Simulation summary

Au3AgIn (P3m1), (11-20) surface, 9.2 Å film; DFT (PBE); workfunction 4.62 eV
AlCdInO4 (R3m, #160), (11-20) surface plane, film 8.4 angstroms in thickness; DFT (PBE); mean nearest-neighbour distance 1.987 Å; geometric slab thickness excluding atomic radii 7.388 Å; shortest interatomic distance d_min 1.790 Å